Calculated properties

Compound & Functional & Remark & Result \\
\hline
film of GaP(110) [F-43m] on Ga2AsP(112) [P-4m2] [zincblende (110)], lattice match 2 & r²SCAN+rVV10 with dielectric-dependent hybrid r²SCAN band edges & not checked against measurements & valence offset (film less substrate) -0.36 eV; conduction offset (film less substrate) 0.10 eV \\
film of ZnGeP2(100) [I-42d] on ZnSiAs2(100) [I-42d], lattice match 3 & r²SCAN+rVV10 with dielectric-dependent hybrid r²SCAN band edges & not checked against measurements & valence offset (film less substrate) -0.22 eV; conduction offset (film less substrate) -0.12 eV \\
film of La2Hf2O7(110) [Fd-3m] on SrMg2As2(0001) [P-3m1] & r²SCAN+rVV10 with HSE06 band edges & - & valence offset (film less substrate) -3.48 eV; conduction offset (film less substrate) 0.56 eV \\
film of AlAs(110) [F-43m] on CuGaSe2(110) [I-42d] & r²SCAN+rVV10 & - & valence offset (film less substrate) -0.44 eV \\
film of ZnSe(110) [F-43m] on AlP(110) [F-43m] & r²SCAN+rVV10 with dielectric-dependent hybrid r²SCAN band edges & - & valence offset (film less substrate) -0.10 eV \\
film of AlGaAs2(112) [P-4m2] [zincblende (110)] on InGaP2(100) [P-4m2] [zincblende (110)], lattice match 4 & hybrid DFT (HSE06) & not checked against measurements & valence offset (film less substrate) 0.11 eV; conduction offset (film less substrate) 0.08 eV \\
film of CaPtO3(110) [Cmcm] on ZrO2(110) [Pca2_1] & r²SCAN+rVV10 with HSE06 band edges & - & valence offset (film less substrate) 1.47 eV; conduction offset (film less substrate) -0.92 eV \\
film of AgGaSe2(110) [I-42d] on AlInP2(100) [P-4m2] [zincblende (110)], lattice match 2 & r²SCAN+rVV10 with HSE06 band edges & this method missed its lab check & valence offset (film less substrate) 0.09 eV; conduction offset (film less substrate) -0.71 eV \\
film of Sb2Se3(100) [Pnma] on Mg2Ge(111) [Fm-3m] & r²SCAN+rVV10 with HSE06 band edges & - & valence offset (film less substrate) -1.04 eV; conduction offset (film less substrate) -0.12 eV \\
film of SiC2N4(100) [Pn-3m] on Ag3PS4(100) [Pmn2_1] & r²SCAN+rVV10 with HSE06 band edges & - & valence offset (film less substrate) -1.45 eV; conduction offset (film less substrate) 1.81 eV \\
film of AlAs(110) [F-43m] on SiO2(100) [P4_12_12] & r²SCAN+rVV10 with HSE06 band edges & - & valence offset (film less substrate) 2.65 eV; conduction offset (film less substrate) -2.92 eV \\
I41/amd GdVO4(100) on Pmn21 AgCd2GaS4(100) & r²SCAN+rVV10 with HSE06 band edges & 4f levels left out & valence offset (film less substrate) -2.29 eV; conduction offset (film less substrate) -0.05 eV \\
film of TiO2(112) [I4_1/amd] on ZnGeAs2(100) [I-42d] & r²SCAN+rVV10 with HSE06 band edges & - & valence offset (film less substrate) -3.32 eV; conduction offset (film less substrate) -0.75 eV \\
film of BaMoO4(001) [I4_1/a] on Si3Ge(110) [P-4m2] [diamond structure (100)] & r²SCAN+rVV10 with HSE06 band edges & - & valence offset (film less substrate) -4.30 eV; conduction offset (film less substrate) 0.40 eV \\
film of CdZnTe2(112) [P-4m2] [zincblende (110)] on InGaSb2(112) [P-4m2] [zincblende (110)], lattice match 2 & r²SCAN+rVV10 & not checked against measurements & valence offset (film less substrate) -0.66 eV; conduction offset (film less substrate) 0.60 eV \\
Pmn21 AgCu2PS4(110) on I-42d MgGeP2(100) & r²SCAN+rVV10 with HSE06 band edges & - & valence offset (film less substrate) -0.33 eV; conduction offset (film less substrate) 0.07 eV \\
film of Y6WO12(01-12) [R-3] on Ba3P14(010) [P2_1/c] & r²SCAN+rVV10 with HSE06 band edges & - & valence offset (film less substrate) -2.42 eV; conduction offset (film less substrate) -0.44 eV \\
I-42d ZnSnP2(110) on F-43m GaP(110) & r²SCAN+rVV10 with HSE06 band edges & not checked against measurements & valence offset (film less substrate) 0.15 eV; conduction offset (film less substrate) -0.34 eV \\
film of YPtSb(110) [F-43m] on SrN2O6(110) [Pa-3] & r²SCAN+rVV10 with HSE06 band edges & - & valence offset (film less substrate) 5.26 eV; conduction offset (film less substrate) 0.13 eV \\
film of SrCaSn(001) [Pnma] on CdSe(0001)A [P6_3mc] & r²SCAN+rVV10 with HSE06 band edges & - & valence offset (film less substrate) 1.86 eV; conduction offset (film less substrate) 1.02 eV \\
I41/a CaWO4(001) on I4/mcm Ba3SiO5(001) & r²SCAN+rVV10 with HSE06 band edges & - & valence offset (film less substrate) -2.85 eV; conduction offset (film less substrate) -2.21 eV \\
film of HfO2(100) [P4_2/nmc] on MoO3(100) [Pnma] & r²SCAN+rVV10 with HSE06 band edges & - & valence offset (film less substrate) 1.78 eV; conduction offset (film less substrate) 4.88 eV \\
film of Gd3Ga5O12(110) [Ia-3d] on GaSb(110) [F-43m] & r²SCAN+rVV10 with HSE06 band edges & 4f levels left out & valence offset (film less substrate) -3.10 eV; conduction offset (film less substrate) 1.48 eV \\
R3m InSe(0001) on P63/mmc BaAgP(0001) & r²SCAN+rVV10 with HSE06 band edges & - & valence offset (film less substrate) -1.67 eV; conduction offset (film less substrate) -1.28 eV \\